Computed values

At the DFT-PBEsol level, K replacing Sr in InPd4Sr in No. 216 (12.5% K) shows an electronic DOS in a window of about ±0.4 eV centered on the Fermi energy of 0.456 states/eV per atom.
According to MACE-MPA-0 (machine-learned potential), Sr4Ni2AgAuAl8 in Cm has a polycrystalline shear modulus in the Voigt-Reuss-Hill approximation of 32.27 GPa, a Hill Young's modulus EH of 80.37 GPa, a highest zone-center phonon frequency of the computed cell of 337.2 1/cm, an alloy formation enthalpy from the Amm2 parent compounds Sr2NiAuAl4 and Sr2NiAgAl4 of 0.811 meV per atom, a Hill-averaged Poisson ratio of 0.245 and a longitudinal wave velocity of the polycrystalline aggregate of 4.545 km/s.